DFT results

C10H8CdN2O2S2 (space group P2_1/c); r2SCAN+rVV10; hole mass (along b): 1.8 m_e; hole mass (at 2° from c): 13 m_e
TlCo(SO4)2 (space group C2/m); r2SCAN+U; mean Bader basin volume (Tl): 30.4 Å³; mean Bader basin volume (Co): 7.5 Å³; mean Bader basin volume (S): 3.6 Å³; mean Bader basin volume (O): 15.0 Å³
intermetallic Mo2Rh5Ir (space group Amm2); DFT (r2SCAN) (remark: metallic, and in good metals electrons carry most of the heat); bulk over shear modulus: 2.03; longitudinal sound speed: 6.21 km/s; transverse sound speed: 3.39 km/s; mean sound speed: 3.78 km/s; Debye temperature: 466 K; minimum lattice thermal conductivity: 1.2 W/(m K)
intermetallic HfNb3Mn4 (space group P4/mmm); DFT (r2SCAN); states at Fermi level with spin-orbit coupling: 0.50 per eV per atom; cohesive energy with spin-orbit coupling: 4.74 eV/atom
C5H9N2O8Y (space group C222_1); r2SCAN+rVV10; distance to the next valence band: 0.01 eV
intermetallic CoAgZn2 (space group P4/mmm); DFT (r2SCAN); electrons per atom (filled shells, Co 3d): 8.0; band centre from the Fermi level (filled shells, Co 3d): -2.05 eV; electrons per atom (filled shells, Ag 4d): 9.9; band centre from the Fermi level (filled shells, Ag 4d): -5.31 eV; electrons per atom (filled shells, Zn 3d): 10; band centre from the Fermi level (filled shells, Zn 3d): -7.48 eV
magnesium zinc indium bromide (MgZnInBr5) (space group C2/c); r2SCAN+rVV10; mean Bader charge (Mg): 1.72 e; mean Bader charge (Zn): 1.04 e; mean Bader charge (In): 0.77 e; mean Bader charge (Br): -0.70 e
SrPd2Au4 (space group I4/mmm); DFT (r2SCAN); permittivity at 633 nm (ε1): -5.1; permittivity at 633 nm (ε2): 19
vanadium phosphide (V3P2) (space group P4/m); DFT (r2SCAN); net magnetic moment: 0.19 μB per atom
Ba2OsOF6 (space group Cc); hybrid DFT (HSE06); sizes of the largest moments within atomic spheres (Os): 0.70 μB
Cu2PS3 (space group Imm2); DFT (r2SCAN); field gradient Vzz (Cu): -0.79 ×10²¹ V/m²; field gradient's asymmetry (Cu): 0.06; quadrupole coupling size (Cu): 4.21 MHz; highest NQR line (Cu): 2.11 MHz; field gradient Vzz (P): -4.99 ×10²¹ V/m²; field gradient's asymmetry (P): 0.57
strontium iridium silicide (SrIr6Si4) (space group P-6m2); DFT (r2SCAN); absorption of a small sphere in water (400 to 700 nm): 12 μm²/μm³; absorption of a small sphere in water (700 to 1350 nm): 4.7 μm²/μm³
Na2CaGeCl6 (space group R3); r2SCAN+rVV10 shifted to the HSE06 gap; onset of direct absorption at 1 per μm: 5.06 eV; calculated onset above band gap: 0.00 eV; onset of direct absorption at 10 per μm: 5.11 eV; direct absorption at 589 nm: 0.00 per μm; efficiency of an ideal solar cell 0.5 μm thick by direct absorption: 0.0 %
intermetallic IrAgGa4 (space group Cmmm); DFT (r2SCAN); field gradient Vzz (Ag): -7.67 ×10²¹ V/m²; field gradient's asymmetry (Ag): 0.42; field gradient Vzz (Ga): -9.47 ×10²¹ V/m²; field gradient's asymmetry (Ga): 0.69; quadrupole coupling size (Ga): 39.1 MHz; highest NQR line (Ga): 21.1 MHz
C14H9O10S2Yb (space group P-1); r2SCAN+rVV10 shifted to the HSE06 gap; refractive index at long wavelengths: 1.74; electronic permittivity: 3.04; refractive index at 589 nm: 1.78; birefringence at long wavelengths: 0.299; birefringence at 589 nm: 0.328; Abbe number: 31
intermetallic YRhCu (space group Cmcm); DFT (r2SCAN); colour CIELAB (L*): 78; colour CIELAB (a*): 1; colour CIELAB (b*): -1; colour CIELAB (C*): 1